Simulation summary

Calculations on the reaction MoH2Cp2* → MoHCp2* + H* on Mo(321) precovered with 1.8 (Cp) per nm² (1.67 nm² cell) with r²SCAN+rVV10//rev-vdW-DF2 (remark: the same calculation in rev-vdW-DF2 missed its lab check on clean surfaces' barriers; an adsorbate's ring lies on the surface, and has nearly left its metal; an adsorbed state may be short-lived; it may split as it lands) yield an activation barrier from the adsorbed reactant of 0.01 eV.
Calculations on Cl-doped amorphous In-Ga-O (one Cl_O, In:Ga = 1:5) with r²SCAN (remark: a learned potential made the glass; not checked against measurements; some of its traps are shallow in r2SCAN, and may ionise in a larger cell) yield a standard deviation over sites of the transition level (+1/-1) of 0.35 eV.
With DD-PBE0 on HSE06 geometries, we obtain for a Mo atom occupying a Zr lattice site (MoZr) in m-zirconium(IV) oxide (charge -1, spin 3/2, about C1 symmetry, nucleus: Zr with 7 O at 2.06 to 2.27 Å, 3.18 Å from the atom with the most spin) (remark: hardly checked against measurements for such a metal; the isotropic part is numerically unsure by about 3 MHz; the isotropic part lacks core polarization) an isotropic ⁹¹Zr hyperfine coupling a of -4.32 MHz.
Calculations on a B atom occupying an Al lattice site adjacent to the N vacancy (BAl–VN) in aluminium nitride (AlN) (charge 0, spin 1/2, about Cs symmetry) with PBEsol on HSE06 geometries yield a net spin on all the Al atoms of 0.31 electrons, a net spin on all the B atoms of 0.46 electrons and a net spin on all the N atoms of 0.23 electrons.
With r²SCAN+rVV10, we obtain for a surface As atom (bonded to 3 Ga, and to Ti of the adsorbate; 0.2 Å below the adsorbate-free surface's top heavy atom) beside the adsorbed product of the step Ti(NMe2)4 → Ti(NMe2)3* + NMe2* on bare GaAs(110) (coverage 0.74 per nm²) (remark: the product may have lower forms) a shortest bond length As-Ga of 2.40 Å, a longest bond length As-Ga of 2.57 Å and a bond length As-Ti (to the adsorbate) of 2.58 Å.
Calculations on the recoil ejection of Si from the surface of Si(111), with one Cl on each top Si atom (kick along the outward normal to the Si atom, which has 4 Si-Si bonds to the surface and lies 2.83 Å below the highest atom, 1.15 nm² cell at 0 K, one trajectory after a recoil of 14.1 eV) with r²SCAN molecular dynamics yield a kinetic energy of the Si along the normal (at 49.03 fs) of 4.58 eV, a kinetic energy of the Si along the normal (at 57.19 fs) of 4.14 eV, a kinetic energy of the Si along the normal (at 67.77 fs) of 3.25 eV, a kinetic energy of the Si along the normal (at 80.15 fs) of 2.17 eV, a kinetic energy of the Si along the normal (at 92.57 fs) of 1.54 eV and a kinetic energy of the Si along the normal (at 110.62 fs) of 0.96 eV.
Calculations on a Fe atom occupying a Ga lattice site adjacent to a N atom occupying an O lattice site (FeGa–NO) in beta-gallium sesquioxide (charge +1, spin 5/2, on the Ga site with 6 O at a mean 2.00 Å and the O site with 3 Ga at a mean 1.87 Å, about Cs symmetry, nucleus: O with 2 Ga at 1.83 to 1.95 Å and 1 Fe at 1.94 Å, 1.94 Å from the atom with the most spin, mean of 2 alike) with HSE06 yield an isotropic ¹⁷O hyperfine coupling a of -13.7 MHz, an axial ¹⁷O hyperfine coupling b (A∥ = a + 2b) of -2.08 MHz, a quadrupole coupling eQVzz/h of ¹⁷O of 4.05 MHz, a field-gradient asymmetry η of 0.64, a net spin on the atom (in its Voronoi cell) of 0.145 electrons and a net s spin on the atom (in its PAW sphere) of 0.008 electrons.
With LDA, we obtain for antipolar o-HfO2 (Pbca) with 6.25% Gd cation substitution compensated by 1.56% vacancies on the O sublattice (clamped to the polar phase's (001) plane at +2% biaxial strain, in its own lowest orientation, one quasi-random Hf30Gd2O63 cell) (remark: not checked against measurements) an energy relative to the polar Pca21 film of -22.0 meV per formula unit.